Simulation summary

bare (111) face of copper, SiH3(NSi2H6) adsorbed on a full inhibitor layer of aniline (bound by aniline → C6H6N* + ½ H2; 5.4 per nm²), less one molecule per cell,, 1.48 nm² cell / r²SCAN+rVV10 / shortest silicon–hydrogen distance, from the molecule to an inhibitor: 3.01 angstrom / precursor Si height above the top non-hydrogen atom of the undisturbed layer: 2.9 angstrom / net Bader charge of the adsorbed molecule: 0.00 e